Computed values

| Compound | Space group | System | Functional | Remark | Result |
|---|---|---|---|---|---|
| TiNb2Mo3 | Cmm2, No. 35 | (010)-oriented surface, 9.0 Å thick | hybrid DFT (HSE06) | - | mean density of states in a window of roughly ±0.2 eV centred on EF 0.935 states/eV per atom |
| Nb2Co3Sn | - | film with its surfaces parallel to the (10-10) planes, ca. 9 Å thick, in the ordered crystal's own setting, outermost Co sites occupied by Pt | BEEF-vdW | - | mean density of states in a window of roughly ±0.2 eV centred on EF 1.305 states/eV per atom |
| Mg5Zr4 | - | film with its surfaces parallel to the (101) planes, thickness ≈ 8 Å, indexed as {103} in the underlying tetragonal cell | DFT (r2SCAN) | - | mean density of states in a window of roughly ±0.2 eV centred on EF 0.977 states/eV per atom |
| IrRh3 | Pm-3m, No. 221 | (111)-oriented surface, 8.8 Å thick | optB88-vdW | doubtful | mean density of states in a window of roughly ±0.2 eV centred on EF 1.352 states/eV per atom |
| ScCoGe | - | film with its surfaces parallel to the (10-10) planes, ca. 11 Å thick, in the ordered crystal's own setting, outermost Sc sites occupied by Hf | DFT-PBEsol | - | mean density of states in a window of roughly ±0.2 eV centred on EF 0.779 states/eV per atom; spin polarization around the Fermi energy -2.29 % |
| U2Ni2In | P4/mbm, No. 127 | (100)-oriented surface, 7.4 Å thick | DFT-PBEsol | - | mean density of states in a window of roughly ±0.2 eV centred on EF 2.280 states/eV per atom; spin polarization around the Fermi energy 44.30 % |
| CoPd2Ni4 | R3m | - | optPBE-vdW | - | mean density of states in a window of roughly ±0.2 eV centred on EF 1.450 states/eV per atom; spin polarization around the Fermi energy -73.66 %; maximum atom-resolved spin moment 1.766 Bohr magnetons |
| Ti2WRh | P4/mmm | (110) surface, 6.6 Å film | r2SCAN+rVV10 | - | mean density of states in a window of roughly ±0.2 eV centred on EF 1.178 states/eV per atom |
| Fe5Co3 | I4/mmm | - | PBEsol+SOC | - | mean density of states in a window of roughly ±0.2 eV centred on EF 0.459 states/eV per atom; maximum atom-resolved spin moment 2.687 Bohr magnetons; maximum absolute local orbital moment 0.076 Bohr magnetons |
| MgRuCoGe | F-43m | - | r2SCAN+rVV10 | - | mean density of states in a window of roughly ±0.2 eV centred on EF 0.384 states/eV per atom; average vF 5.975 10⁵ m/s |
| La3Pt2NiIn3 | P-62m | (10-10) surface, 19.7 Å film | DFT (LDA) | - | mean density of states in a window of roughly ±0.2 eV centred on EF 0.836 states/eV per atom |
| UFe4Sn2 | P42/mnm, No. 136 | (100)-oriented surface, 7.1 Å thick | DFT-PBEsol | - | mean density of states in a window of roughly ±0.2 eV centred on EF 1.043 states/eV per atom; spin polarization around the Fermi energy -22.05 %; maximum atom-resolved spin moment 2.487 Bohr magnetons |
| Pt5Al | P4/mmm, No. 123 | - | r2SCAN+SOC | - | mean density of states in a window of roughly ±0.2 eV centred on EF 0.955 states/eV per atom |
| RaWF6 | R-3m, No. 166 | (11-20)-oriented surface, 11.4 Å thick | N12 | - | mean density of states in a window of roughly ±0.2 eV centred on EF 1.689 states/eV per atom |
| YRhPdZn | F-43m, No. 216 | - | hybrid DFT (HSE06) | - | mean density of states in a window of roughly ±0.2 eV centred on EF 0.452 states/eV per atom; average vF 4.817 10⁵ m/s |
| Ir6NiGa5 | Immm, No. 71 | (001)-oriented surface, 12.7 Å thick | DFT-PBEsol | - | mean density of states in a window of roughly ±0.2 eV centred on EF 0.628 states/eV per atom; spin polarization around the Fermi energy -6.18 %; maximum atom-resolved spin moment 0.367 Bohr magnetons |
| Sc4Au3Sn | R-3m, No. 166 | (10-10)-oriented surface, 4.2 Å thick | DFT-PBEsol | - | mean density of states in a window of roughly ±0.2 eV centred on EF 1.145 states/eV per atom |
| Sn4S5 | I4/m, No. 87 | (001)-oriented surface, 11.1 Å thick | DFT (LDA) | - | mean density of states in a window of roughly ±0.2 eV centred on EF 0.461 states/eV per atom |
| InVCGe | R3m, No. 160 | 2D sheet, 3 monolayers | DFT (LDA) | - | mean density of states in a window of roughly ±0.2 eV centred on EF 0.374 states/eV per atom |
| Lu2Au2In | P4/mbm | (100) surface, 7.7 Å film | DFT-PBEsol | doubtful | mean density of states in a window of roughly ±0.2 eV centred on EF 0.679 states/eV per atom |
| CaLa2Zn | P4mm, No. 99 | - | r2SCAN+SOC | - | mean density of states in a window of roughly ±0.2 eV centred on EF 1.161 states/eV per atom; average vF 2.856 10⁵ m/s |
| MnP-type RhSb | - | (001)-oriented surface, 9.5 Å thick | DFT (r2SCAN) | - | mean density of states in a window of roughly ±0.2 eV centred on EF 0.394 states/eV per atom |
| La5Ag3 | P4/mmm, No. 123 | - | vdW-DF2 | - | mean density of states in a window of roughly ±0.2 eV centred on EF 1.339 states/eV per atom |
| ScGeTe3 | P21/m, No. 11 | - | TM | - | mean density of states in a window of roughly ±0.2 eV centred on EF 0.409 states/eV per atom |